- Mg6SnBi2 (Immm): r2SCAN+rVV10 formation energy -0.14 eV per atom
- Co7Se8 (P3_121): r2SCAN meta-GGA magnetic moment 0.00 μB per atom
- AuPd3La2 (Fmmm): r2SCAN meta-GGA states at the Fermi level per eV per atom of its element (La 5d) 0.62, states at the Fermi level per eV per atom of its element (La 4f) 0.060, states at the Fermi level per eV per atom of its element (Pd 4d) 0.20, states at the Fermi level per eV per atom of its element (Au 5d) 0.087
- Cr3MgCaNa3Si8O24 (P2): r2SCAN+U quadrupole coupling size (Mg) 1.97 MHz, highest NQR line (Mg) 0.577 MHz
- Sc4CTe2Se (P2/m): r2SCAN meta-GGA computed band gap with spin-orbit coupling 0.00 eV
- In5MgSc6 (Immm): r2SCAN meta-GGA reflectance (450 nm) 51 %, reflectance (550 nm) 55 %, reflectance (633 nm) 57 %, reflectance (650 nm) 58 %
- C10H4Cl5NO2S (P-1): r2SCAN+rVV10 mean Bader basin volume (C) 9.8 Å³, mean Bader basin volume (H) 6.7 Å³, mean Bader basin volume (O) 15.9 Å³, mean Bader basin volume (N) 7.1 Å³, mean Bader basin volume (S) 21.9 Å³, mean Bader basin volume (Cl) 29.2 Å³
- Ni3MgLa2As4 (P-4m2): r2SCAN meta-GGA permittivity at 633 nm (ε1) 6.8, permittivity at 633 nm (ε2) 16